Simulation summary

compound; space group; case; method; remark; tensile surface stress τ averaged over in-plane directions [N/m]
ordered ZnSn0.5Si0.5As2; I-42m, no. 121; (001) slab, outermost layer half a plane of Zn, subsurface 2 As; r2SCAN meta-GGA; -; 0.3
YFe2B2; I4/mmm, no. 139; (101) slab, outermost layer B, subsurface Fe; r2SCAN meta-GGA; -; 0.5
MnCo2Al3; P4/mmm; (103) surface, ending in MnCo2Al3 over MnCo2Al3; r2SCAN meta-GGA; -; 1.3
Cd3BeSe4; P-43m, no. 215; (100) slab, outermost layer half a plane of Cd, subsurface 2 Se; r2SCAN+rVV10; -; 0.0
Ti3P-type Ta3Si; -; (001) slab, outermost layer Ta (out of TaSi), subsurface Si (out of TaSi) and Ta; r2SCAN meta-GGA; -; 2.5
Nb5S2; I4/mmm, no. 139; (001) slab, outermost layer S, subsurface Nb; r2SCAN+rVV10; -; 0.7
Rh; -; (110) slab, outermost layer Rh, subsurface Rh; r2SCAN meta-GGA; -; 2.1
xilingolite (Pb3Bi2S6); -; (010) slab, outermost layer Pb3Bi2S6, subsurface Pb3Bi2S6; r2SCAN+rVV10; -; 0.2
AgInS2; Pna21; (010) surface, ending in AgInS2 over AgInS2; r2SCAN meta-GGA; -; 0.3
AgZn2InS4; I-42m, no. 121; (101) slab, outermost layer half a plane of Ag, subsurface S; r2SCAN meta-GGA; -; -0.1
SrAg; Pnma, no. 62; (101) slab, outermost layer Ag, subsurface 3 Sr; r2SCAN meta-GGA; -; 0.4
orthorhombic CoSe2; Pnnm, no. 58; (010) slab, outermost layer Se, subsurface Co; r2SCAN meta-GGA; -; 2.1
Ba3CaIr2O9; P-3m1, no. 164; (10-10) slab, outermost layer half a plane of O, subsurface O; r2SCAN meta-GGA; -; -0.8
BiAlS2; C2/c; (111) surface, ending in 2 S over Bi; r2SCAN meta-GGA; -; 0.2
NbS2Cl2; C2/m, no. 12; (110) slab, outermost layer Cl, subsurface S; r2SCAN+rVV10; -; 0.0
YPt2Si2; P4/nmm, no. 129; (112) slab, outermost layer PtSi, subsurface Y2Pt2Si2; r2SCAN meta-GGA; -; 2.1
TbCo2Si2; I4/mmm, no. 139; (101) slab, outermost layer half a plane of Tb, subsurface Co; r2SCAN meta-GGA; -; 0.6
Nd2(C2O4)3·6H2O; P-1, no. 2; (001) slab, outermost layer H, subsurface CO; r2SCAN+rVV10; 4f levels left out; 0.2
AsSe2; C2/m, no. 12; (310) slab, outermost layer Se, subsurface Se and As; r2SCAN+rVV10; -; -0.4
Sc2RuAl3; P63/mmc; (10-11) surface, ending in half a plane of Ru over 2 Al; r2SCAN meta-GGA; -; 1.8
Y6GaAl2; Immm, no. 71; (011) slab, outermost layer half a plane of Ga, subsurface YAl; r2SCAN meta-GGA; -; 0.9
ThCr2Si2-type BaRu2As2; I4/mmm; (101) surface, ending in half a plane of Ba over Ru; r2SCAN meta-GGA; -; 0.9
AgGaSe2; Pmn21, no. 31; (100) slab, outermost layer AgGaSe2, subsurface AgGaSe2; r2SCAN+rVV10; -; 1.0
AgPd(SO4)2; C2/m; (112) surface, ending in O over O; r2SCAN meta-GGA; -; 1.0
La3Nb2N5Se2; I4/mmm; (110) surface, ending in half a plane of N over La3Nb2NSe2; r2SCAN meta-GGA; -; -0.4
TaNiB; Cmcm; (100) surface, ending in TaNiB over TaNiB; r2SCAN meta-GGA; -; 1.7
FeCo; Fd-3m; (110) surface, ending in FeCo over FeCo; r2SCAN meta-GGA; -; 2.5
Ta2Co; I4/mcm, no. 140; (211) slab, outermost layer Co, subsurface Ta; r2SCAN meta-GGA; -; 3.5
La5Nb2O12; C2/m, no. 12; (11-2) slab, outermost layer O, subsurface NbO4; r2SCAN meta-GGA; -; 0.8
La4AsSe3; I4/mmm, no. 139; (101) slab, outermost layer half a plane of LaSe, subsurface LaSe and LaAs; r2SCAN+rVV10; -; 0.8
BaGe5; Imma, no. 74; (001) slab, outermost layer Ba, subsurface 2 Ge; r2SCAN meta-GGA; -; 0.6
C14 TiZn2; P63/mmc, no. 194; (10-11) slab, outermost layer half a plane of Zn, subsurface 2 Zn; r2SCAN meta-GGA; -; 1.7